Simulation summary

| Formula | Case | Functional | d_av(Cd–N_amine) [angstrom] | Cd–water bond distance (avg.) [angstrom] | H-bond count with outer waters (solute as donor) | Count of accepted hydrogen bonds from outer-sphere water |
|---|---|---|---|---|---|---|
| aqueous [Cd(NH2OH)(H2O)5]²⁺ ion | octahedral, singlet, ligand bound by 1 amine N, protonated at O on N; ligand, in any protonation state: hydroxylamine | B3LYP-D4/C-PCM with 12 explicit outer waters | 2.355 | 2.368 | 11 | 4 |